DFT results

* MnSe₂O₅(001) slab in C2/c, monoclinic, slab thickness = 12.7 Å: r²SCAN+rVV10 net magnetic moment μ 0.62 μ_B/atom
* Bi₂C₃N₆ in R3̄c, rhombohedral: r²SCAN V/N 18.0 Å³ per atom